{"compound": "Sc at the Σ13 symmetric tilt grain boundary of bcc Mo with boundary plane (510) and tilt axis [001]", "system": "areal solute density 1/0.76 nm⁻²", "method": "r2SCAN", "remark": "only its sign was checked against measurements", "solute-induced change in the work of separation per solute atom in the Rice-Wang model, lowest-energy site on either fracture surface (negative = embrittling) [eV]": -0.74, "change in work of separation per unit area (solute at its most stable site on either fracture surface) [J/m²]": -0.16}